Simulation summary

rev-vdW-DF2//r²SCAN+rVV10 run on amorphous InGaZnO4 with 6.9 OH per nm², reaction O-Ga(NMe2)2* + H2O → O-Ga(NMe2)(OH)* + HNMe2 (co-reactant's ligand exchange; following O-H* + Ga(NMe2)3 → O-Ga(NMe2)2* + HNMe2; the grafted Ga is bonded to one O and one OH of the surface), 1.16 nm² cell (remark: r2SCAN+rVV10 missed its lab check on barriers; a higher saddle may lie on the way; a lower path may exist; one patch of a glass that a learned potential made) finished: energy barrier measured from the adsorbed state = 0.68 eV, ΔETS with reactants at infinite separation as reference = 0.09 eV, backward barrier from the adsorbed products = 0.45 eV
ωB97M-V//r²SCAN+rVV10 run on hydroxyl-covered α-Al₂O₃(0001) surface bearing 15.3 bridging OH groups nm⁻², reaction O-H* + SiH3(NSi2H6) → O-SiH3* + disilazane (first ligand exchange), lateral cell area of 1.37 nm² (remark: r2SCAN+rVV10 missed its lab check on barriers) finished: energy barrier measured from the adsorbed state = 1.02 eV, ΔETS with reactants at infinite separation as reference = 0.37 eV, backward barrier from the adsorbed products = 1.66 eV, maximum uphill energy along the full pathway through desorption, from any state to any later one = 1.02 eV
rev-vdW-DF2//r²SCAN+rVV10 run on Cu₂O(100) model of the Cu native oxide, with 5.6 bridging OH sites per nm², reaction Hacac → acac* + H* (by O-H scission; Hacac = acetylacetone (enol)), slab cell with a surface area of 1.43 nm² (remark: r2SCAN+rVV10 missed its lab check on barriers) finished: reaction barrier from the adsorbed state = 0.83 eV, ΔE‡ relative to the separated reactants = 0.08 eV
RPBE//r²SCAN+rVV10 run on Si(100)-(2×1) slab fully F-capped at the dimers, one F per dimer atom, etch step (*Si)2(*SiF)Si• + CF4(g) → (*Si)2(*SiF)SiF + CF3(g) (the dangling bond taking F from CF4), A = 1.18 nm² per surface cell (remark: r2SCAN+rVV10 missed its lab check on barriers; its electronic state is in doubt; semilocal DFT tends to lower or remove radicals' barriers) finished: energy barrier from the adsorbed state = 0.99 eV, saddle-point energy relative to the separated reactants = 1.19 eV, backward barrier from the adsorbed product state = 1.14 eV, effective activation energy Ea,eff (largest uphill climb from any state to a later one, desorption included) = 1.19 eV
RPBE//r²SCAN+rVV10 run on α-AlF₃(011̄2) plus one AlF₃ unit, ligand transfer F* + SiHCl(CH3)2 → H* + SiFCl(CH3)2, which hands H to the added Al atom (originally bonded to 5 F), A = 1.92 nm² per surface cell (remark: r2SCAN+rVV10 missed its lab check on barriers; a lower path may exist; the barrier may be largely the molecule's release from another site) finished: energy barrier from the adsorbed state = 1.33 eV, saddle-point energy relative to the separated reactants = 1.37 eV, backward barrier from the adsorbed product state = 1.37 eV, effective activation energy Ea,eff (largest uphill climb from any state to a later one, desorption included) = 1.37 eV
r²SCAN+rVV10 run on amorphous SiO₂ with 4.1 OH/nm², reaction O-H* + CCTBA → O-Co2(CO)6(C6H10·H)* (CCTBA = dicobalt hexacarbonyl tert-butylacetylene), slab cell with a surface area of 1.45 nm² (remark: this method missed its lab check on barriers; one patch of a glass that a learned potential made; the adsorbed and transition states count from slightly different forms of the surface; the reference surface relaxed to a lower form; the slab has a lower form) finished: reaction barrier from the adsorbed state = 1.46 eV
r²SCAN+rVV10 run on 4H-SiC(0001) covered with H, reaction AlCH3(g) + H* → AlH(CH3)* (insertion in a surface bond) at a surface Si atom, lateral cell area of 0.98 nm² (remark: not checked against measurements) finished: energy barrier measured from the adsorbed state = 0.42 eV, ΔETS with reactants at infinite separation as reference = 0.19 eV, reverse activation energy from an intermediate = 1.63 eV, overall energy barrier (largest rise from any state to a later one) = 0.42 eV
r²SCAN+rVV10 run on InP(100)-(2×2), ending in P dimers with one H each, etch step *In + *PH + HCl(g) + H2O(g) → *In-Cl + *PH-H + H2O(g) (HCl splitting its H-Cl bond over In and PH, with H2O as the proton's relay), A = 1.39 nm² per surface cell (remark: not checked against measurements; a lower path may exist) finished: energy barrier from the adsorbed state = 0.71 eV, saddle-point energy relative to the separated reactants = -0.22 eV, backward barrier from the adsorbed product state = 1.01 eV
RPBE//r²SCAN+rVV10 run on β-Si₃N₄(0001) surface with 6.0 NH₂/nm² and 6.0 NH/nm², reaction N-H* + N-HfCl3* → (N)2HfCl2* + HCl (later ligand exchange; following N-H* + HfCl4 → N-HfCl3* + HCl; the grafted Hf is bonded to one N and three NH2 of the surface), lateral cell area of 1.50 nm² (remark: r2SCAN+rVV10 missed its lab check on barriers) finished: ΔE‡ = 0.95 eV, backward barrier from the adsorbed products = 0.16 eV, maximum uphill energy along the full pathway through desorption, from any state to any later one = 0.95 eV
r²SCAN+rVV10 run on (111)-oriented germanium in which every top surface atom carries one H atom, etch step F2(g) → F (on the site's neighbour Ge and a further Ge) + F (on the site's own Ge), with the surface's Ge-Ge parted (the first reaction of F2 near the Ge-Ge back bond of (*Ge)3GeF), 1.25 nm² slab model (remark: this method missed its lab check on barriers; another bond may react more easily; no saddle was found) finished: activation energy relative to the start of the reaction path = 0.00 eV
r²SCAN+rVV10 run on Si₀.₅Ge₀.₅(100)-(2×1):H (1 H per dimer atom), reaction BuSH → SBu* + H* (by S-H scission, opening one of the surface's Si-Ge bonds; BuSH = butanethiol), slab cell with a surface area of 1.22 nm² (remark: this method missed its lab check on barriers; a higher saddle may lie on the way; one random arrangement of the alloy; the saddle covers only part of the step) finished: reaction barrier from the adsorbed state = 1.16 eV, ΔE‡ relative to the separated reactants = 0.76 eV
HSE06-D3(BJ)//r²SCAN+rVV10 run on fluorine-terminated m-HfO₂(1̄11) with a F surface density of 18.3 nm⁻², ligand transfer F* + Ga(NMe2)3 → NMe2* + GaF(NMe2)2, which hands NMe2 to a top Hf atom (originally bonded to 5 F and 3 O), A = 1.31 nm² per surface cell (remark: r2SCAN+rVV10 missed its lab check on barriers; a higher saddle may lie on the way; a lower path may exist; the starting site has a lower form; the surface is metastable, as it has a lower form) finished: energy barrier from the adsorbed state = 0.44 eV, saddle-point energy relative to the separated reactants = -0.75 eV, backward barrier from the adsorbed product state = 0.76 eV, effective activation energy Ea,eff (largest uphill climb from any state to a later one, desorption included) = 1.85 eV
r²SCAN+rVV10 run on bare ZrO₂(1̄11) slab of the monoclinic polymorph, reaction HfCl4 → HfCl3* + Cl* (dissociative adsorption), lateral cell area of 1.33 nm² (remark: this method missed its lab check on barriers; a lower path may exist) finished: energy barrier measured from the adsorbed state = 0.85 eV, ΔETS with reactants at infinite separation as reference = -2.57 eV, energy barrier of the reverse step = 0.47 eV
RPBE//r²SCAN+rVV10 run on pristine anatase TiO₂(101), etch step NF3(g) → F (on 1 Ti) + F (on 2 Ti) + NF (on 1 O), which frees NOF (NF3 breaking its N-F bond), A = 1.16 nm² per surface cell (remark: not checked against measurements) finished: energy barrier from the adsorbed state = 0.74 eV, saddle-point energy relative to the separated reactants = 0.94 eV, Eb,rev = 4.24 eV, overall barrier (largest rise from any state to a later one) = 0.94 eV
r²SCAN+rVV10 run on bare TiN(100), reaction MoO2Cl2 → MoO2Cl2* (between the inhibitors) at a full inhibitor layer of pivalic acid (bound by tBuCOOH → C5H9O2* + ½ H2; 3.9 per nm²), less one molecule per cell,, 1.78 nm² cell (remark: not checked against measurements; the adsorbed precursor is ionized, so this holds only at about one per cell; the top may be a constrained point on the way into the layer) finished: reaction barrier from the adsorbed state = 0.21 eV
ωB97M-V//r²SCAN+rVV10 run on (111) surface of CaF₂, ligand transfer F* + AlCl(CH3)2 → Cl* + AlF(CH3)2, which hands Cl to a top Ca atom (originally bonded to 7 F), A = 1.52 nm² per surface cell (remark: r2SCAN+rVV10 missed its lab check on barriers; a higher saddle may lie on the way; a lower path may exist) finished: energy barrier from the adsorbed state = 0.90 eV, saddle-point energy relative to the separated reactants = -0.84 eV, backward barrier from the adsorbed product state = 1.36 eV, effective activation energy Ea,eff (largest uphill climb from any state to a later one, desorption included) = 1.79 eV
HSE06-D3(BJ)//r²SCAN+rVV10 run on GaN(0001̄)-(2×2)-Ga_ad, clean surface, reaction NH3(g) → NH2* + H* (dissociative adsorption; NH2 goes to the Ga adatom and H to the N rest atom) at an adatom and the nearest rest atom (bare Ga and bare N), lateral cell area of 1.05 nm² (remark: r2SCAN+rVV10 missed its lab check on barriers) finished: energy barrier measured from the adsorbed state = 0.23 eV, ΔETS with reactants at infinite separation as reference = -1.27 eV, energy barrier of the reverse step = 1.74 eV
r²SCAN+rVV10 run on amorphous Si₂N₂O slab bearing NH₂ (1.7 nm⁻²), OH (3.4 nm⁻²) and NH (3.4 nm⁻²), reaction O-H* + AsH3 → O-AsH2* + H2, slab cell with a surface area of 1.18 nm² (remark: this method missed its lab check on barriers; its edge-sharing tetrahedra may be unusually reactive; one patch of a glass that a learned potential made; the slab has a lower form) finished: reaction barrier from the adsorbed state = 2.45 eV, ΔE‡ relative to the separated reactants = 2.13 eV
optB88-vdW//r²SCAN+rVV10 run on AlN(0001) with 3/4 ML NH₂ and 1/4 ML NH₃ on the top-layer Al atoms, reaction N-H* + Mo(MeCp)(CO)2(NO) → N-Mo(CO)2(NO)* + MeCpH (Mo(MeCp)(CO)2(NO) = dicarbonyl(methylcyclopentadienyl)(nitrosyl)molybdenum), slab cell with a surface area of 1.00 nm² (remark: r2SCAN+rVV10 missed its lab check on barriers; a higher saddle may lie on the way; the polar slab has an unscreened field) finished: reaction barrier from the adsorbed state = 2.90 eV, ΔE‡ relative to the separated reactants = 2.08 eV
PBE0-D3(BJ) on r²SCAN+rVV10 geometries run on hydrogenated amorphous silicon (a-Si:H) containing 10% hydrogen (H₁₂Si₁₀₈ supercell), reaction Si-H + HF → Si-F + H2 of one molecule with one Si-H bond, at one 1.49 Å bond picked for a low transition state, with the attacked Si bonded to H at 1.49, H at 1.49, Si at 2.30 and Si at 2.30 Å, and the leaving H to Si at 1.49 Å, the 1st of 2 such (remark: barely checked against measurements; a learned potential made the glass; other bonds change too; probably about 0.2 eV too low, to judge by coupled cluster on molecules; the highest of 2 saddles) finished: transition-state energy above the molecule's lowest state beside the bond = 1.39 eV
r²SCAN+rVV10 run on hydroxylated rutile SnO2(110), with 4.7 terminal OH and 4.7 bridging OH per nm², reaction O-H* + MoO2Cl2 → O-MoO2Cl* + HCl (first ligand exchange), 1.29 nm² cell (remark: this method missed its lab check on barriers; sensitive to the slab's thickness) finished: energy barrier measured from the adsorbed state = 0.82 eV, ΔETS with reactants at infinite separation as reference = -0.22 eV, backward barrier from the adsorbed products = 0.14 eV, maximum uphill energy along the full pathway through desorption, from any state to any later one = 0.83 eV
optB88-vdW//r²SCAN+rVV10 run on Ru (0001), bare, reaction Ru(EtCp)2 → C14H17Ru* + H* (by C-H scission; Ru(EtCp)2 = bis(ethylcyclopentadienyl)ruthenium), slab cell with a surface area of 1.01 nm² (remark: r2SCAN+rVV10 missed its lab check on barriers; a higher saddle may lie on the way; crowded by its periodic images; the adsorbed molecule has a nearly broken bond) finished: reaction barrier from the adsorbed state = 0.50 eV
rev-vdW-DF2//r²SCAN+rVV10 run on Al(111) with 3.6×10¹⁴ cm⁻² I adsorbed on the terrace, etch step *AlI2 + *I → AlI3(g) (the Al is an adatom, and takes I from the terrace), A = 1.10 nm² per surface cell (remark: not checked against measurements; another form of the site takes a further ligand with no barrier) finished: kinetic barrier = -0.01 eV, backward barrier from the adsorbed product state = 0.32 eV, effective activation energy Ea,eff (largest uphill climb from any state to a later one, desorption included) = 1.87 eV
r²SCAN+rVV10 run on amorphous WO3 with 4.1 OH per nm² (a model of tungsten's native oxide), reaction MoOCl4 → MoOCl3* + Cl*, 1.46 nm² cell (remark: this method missed its lab check on barriers; one patch of a glass that a learned potential made) finished: reaction barrier from the adsorbed state = 0.67 eV, ΔE‡ relative to the separated reactants = -0.31 eV